| Compound | System | Method | Remark | Quadrupole coupling C_Q of ⁶⁷Zn [MHz] |
|---|---|---|---|---|
| reduced-density amorphous InGaZnO4 (ρ = 5.53 g cm⁻³) | Zn atom (bonded to 4 O at 1.92 to 2.03 Å) (the lower in coupling of 2 such), defect-free, quenched sample 2 | LAK on r2SCAN geometries | such values missed their lab check; a learned potential made the glass | -16.4 |